Simulation summary

Within r²SCAN+rVV10, EtOH adsorbed on bare θ-TaN(0001), ending in Ta (associative (non-dissociative) adsorption at 1.12 nm⁻²) (remark: the surface is metastable, as it has a lower form; at best metastable, as a reacted form is lower in r2SCAN+rVV10) is found to have a shortest O-Ta bond length between adsorbate and surface of 2.18 Å and a largest C-O bond length change, adsorbed minus free molecule of 0.033 Å.